{"compound": "monoclinic CuRuZn₂", "space_group": "C2/m", "system": "neutral ruthenium vacancy defect, periodic cell with 36 atoms", "method": "r2SCAN", "mean outward displacement of first-shell atoms from the defect site [angstrom]": -0.015, "greatest distance moved by any host atom [angstrom]": 0.120}
{"compound": "orthorhombic LiNaTe", "space_group": "Pnma", "system": "(010) slab, d_slab = 4.6 Å", "method": "rSCAN", "theoretical electronic band gap [eV]": 2.41}